First-principles data

At the detailed balance with unit sticking on rev-vdW-DF2 level, adsorbed PF$_{3}$ on Rh(100) (remark: this method missed its lab check on binding energies) shows a log10 of the desorption rate constant in s⁻¹ at 200 °C of -2.3, a log10 of the desorption rate constant in s⁻¹ at 300 °C of 0.9 and a log10 of the desorption rate constant in s⁻¹ at 400 °C of 3.2.
At the detailed balance with unit sticking on rev-vdW-DF2 level, AlH(CH$_{3}$)$_{2}$ adsorbed on θ-CuAl$_{2}$(101) (Al/Cu-terminated) (remark: this method missed its lab check on binding energies) shows a log10 of the desorption rate constant in s⁻¹ at 200 °C of 3.1, a log10 of the desorption rate constant in s⁻¹ at 300 °C of 5.5 and a log10 of the desorption rate constant in s⁻¹ at 400 °C of 7.1.
At the detailed balance with unit sticking on r2SCAN+rVV10//rev-vdW-DF2 level, Al(CH$_{3}$)$_{2}$F* on Al-terminated Ni$_{2}$Al$_{3}$(10$\bar{1}$1) (remark: the same calculation in rev-vdW-DF2 missed its lab check on binding energies) shows a log10 of the desorption rate constant in s⁻¹ at 200 °C of -2.1, a log10 of the desorption rate constant in s⁻¹ at 300 °C of 1.2 and a log10 of the desorption rate constant in s⁻¹ at 400 °C of 3.5.
According to detailed balance with unit sticking on r2SCAN+rVV10//rev-vdW-DF2, CH$_{2}$CHNH$_{2}$* on Al-terminated NiAl(100) (remark: the same calculation in rev-vdW-DF2 missed its lab check on binding energies) has a log10 of the desorption rate constant in s⁻¹ at 200 °C of -10.9, a log10 of the desorption rate constant in s⁻¹ at 300 °C of -5.8 and a log10 of the desorption rate constant in s⁻¹ at 400 °C of -2.2.
According to detailed balance with unit sticking on rev-vdW-DF2, CH$_{3}$F* on Si-terminated Mo$_{5}$Si$_{3}$(110) (remark: this method missed its lab check on binding energies) has a log10 of the desorption rate constant in s⁻¹ at 200 °C of 12.3, a log10 of the desorption rate constant in s⁻¹ at 300 °C of 12.4 and a log10 of the desorption rate constant in s⁻¹ at 400 °C of 12.5.
At the detailed balance with unit sticking on rev-vdW-DF2 level, SiI$_{3}$CH$_{3}$* on Si/Ti-terminated Ti$_{5}$Si$_{3}$(0001) (remark: this method missed its lab check on binding energies; the program warned about an electronic state; some starts fell apart, so it may be short-lived) shows a log10 of the desorption rate constant in s⁻¹ at 200 °C of -1.2, a log10 of the desorption rate constant in s⁻¹ at 300 °C of 2.0 and a log10 of the desorption rate constant in s⁻¹ at 400 °C of 4.2.
According to detailed balance with unit sticking on r2SCAN+rVV10//rev-vdW-DF2, Si-terminated HfSi(210) (lattice constants b < c < a) with adsorbed SiBr$_{3}$N(CH$_{3}$)$_{2}$ (remark: the same calculation in rev-vdW-DF2 missed its lab check on binding energies) has a log10 of the desorption rate constant in s⁻¹ at 200 °C of 6.3, a log10 of the desorption rate constant in s⁻¹ at 300 °C of 8.2 and a log10 of the desorption rate constant in s⁻¹ at 400 °C of 9.6.